Calculated properties

bare r-SnO₂(110) (rutile phase), O atom (in C2H3O2; bonded to C, and to Sn of the surface; one of 2 alike) of reacted acetic acid (split into C2H3O2 (on Sn) and H (on O)), adsorption density 0.78 nm⁻² by r2SCAN ΔSCF on r2SCAN+rVV10 geometries (remark: its lab check passed, but had no case like this; other products may be lower) => EB(O 1s) (adsorbate-free surface E_vac = 0, calibrated to one experimental line) 538.60 eV, O 1s binding energy shift relative to the substrate peak 1.66 eV, O 1s core-level shift excluding final-state screening, relative to the same line of the substrate 0.60 eV, core-hole screening contribution to the O 1s BE shift relative to the substrate signal 1.06 eV
a 5-atom Ti cluster on Ag(111), lowest flat-lying form by r2SCAN+rVV10 => shortest Ti-Ti bond length in the cluster 2.44 Å, shortest interatomic distance to Ag in the surface 2.71 Å, Bader charge transfer from the cluster to the support (positive when the cluster loses electrons) 2.59 e, Hirshfeld net spin population N↑ − N↓ of the cluster 0.2 Bohr magnetons, E_adh (vs. isolated cluster at its as-adsorbed geometry, positive if bound) 9.04 eV
β-PbF2(111), reaction Pb(acac)2* → Pb vacancy + Pb(acac)2(g) at a top Pb atom (originally bonded to 7 F), 1.35 nm² cell by RPBE//r2SCAN+rVV10 (remark: not checked against measurements; a state may be metastable; may include a rearrangement of the surface; the vacancy's form may be peculiar to r2SCAN+rVV10) => etch product desorption energy 1.19 eV
zincblende indium phosphide in F4̄3m, substitutional arsenic impurity at the indium site, charge +1, spin 1/2, about Td symmetry, nucleus: In with 4 P at 2.55 to 2.56 Å, 6.47 Å from the atom with the most spin, mean of 12 alike by PBEsol on HSE06 geometries => integrated spin magnetization in the atom's Voronoi volume 0.000 electrons